DFT results

Y6GaTe2S3(10-1) surface (space group C2/m) by r2SCAN+rVV10 → specific surface energy 0.8 J m-2
CsCuS4(012) surface (space group P212121) by r2SCAN (remark: perhaps lowered by a distortion) → specific surface energy 0.2 J m-2
HfBe8Sn7As16(105) surface (space group I-4) by r2SCAN → specific surface energy 0.9 J m-2
Ba3Te4O11(01-1) surface (space group P-1) by r2SCAN → specific surface energy 0.3 J m-2
Ti2AsTe2(0001) surface (space group R-3m) by optB86b-vdW → specific surface energy 0.2 J m-2
Ti4TaN4(001) surface (space group I4/m) by r2SCAN → specific surface energy 1.6 J m-2
Mg2HfIr3(010) surface (space group Cmmm) by r2SCAN → specific surface energy 2.1 J m-2
Au2CdSn(001) surface (space group Pm) by r2SCAN → specific surface energy 0.6 J m-2
PdGa15Ge4Sb8Te4(001) surface (space group Cm) by r2SCAN+rVV10 → specific surface energy 0.7 J m-2
Ba2InGaO5(130) surface (space group Imma) by r2SCAN (remark: perhaps lowered by a distortion) → specific surface energy 1.1 J m-2
Ni15Si24Bi(10-10) surface (space group P3m1), without spin polarization by r2SCAN → specific surface energy 1.2 J m-2
Ti4MoIr3(104) surface (space group I4/mmm) by r2SCAN → specific surface energy 2.7 J m-2
NdGaSb2(110) surface (space group I-42d) by r2SCAN+rVV10 → specific surface energy 0.9 J m-2
AuGa (space group Pnma), (011) surface by RPBE → specific surface energy 0.4 J m-2
PmAu5(110) surface (space group F-43m) by r2SCAN → specific surface energy 1.0 J m-2
CrTa11N12(13-1) surface (space group C2) by r2SCAN → specific surface energy 2.9 J m-2
molybdenum monoarsenide (MoAs) (space group P-6m2), (10-10) surface plane by r2SCAN → specific surface energy 1.9 J m-2
CaGeI4 (space group C2/m), (201) surface by r2SCAN+rVV10 → specific surface energy 0.2 J m-2
HfNi2B2(112) surface (space group I4/mmm), without spin polarization by r2SCAN → specific surface energy 2.5 J m-2
Mg26GeSe27(100) surface (space group Fm-3m) by r2SCAN → specific surface energy 0.4 J m-2
TbNi4Si(041) surface (space group Cmmm), without spin polarization by r2SCAN → specific surface energy 2.0 J m-2
Ti2ZnAl3(010) surface (space group Cmmm) by r2SCAN → specific surface energy 1.9 J m-2
Dy4Te3S4(11-1) surface (space group C2/m) by r2SCAN → specific surface energy 0.4 J m-2
Mg2ZrIr3(001) surface (space group Cmmm) by r2SCAN → specific surface energy 2.1 J m-2
ScAsTe (space group P4/nmm), (001) surface by r2SCAN+rVV10 → specific surface energy 0.4 J m-2
Fe2Ni5Ga(221) surface (space group Cmmm) by r2SCAN → specific surface energy 1.9 J m-2
TmCo2Ge2(001) surface (space group I4/mmm) by r2SCAN → specific surface energy 1.5 J m-2
La5Au2(111) surface (space group C2/c) by r2SCAN (remark: perhaps lowered by a distortion) → specific surface energy 0.9 J m-2
HfWO4(1-10) surface (space group P-1) by r2SCAN → specific surface energy 1.6 J m-2
Ba4SrHf5O15(01-12) surface (space group R-3m) by r2SCAN → specific surface energy 1.4 J m-2
Sc4TaRu5 (space group P4/mmm), (111) surface by r2SCAN+rVV10 → specific surface energy 2.6 J m-2
Zr5TiN6(21-30) surface (space group P63/mcm) by r2SCAN → specific surface energy 2.2 J m-2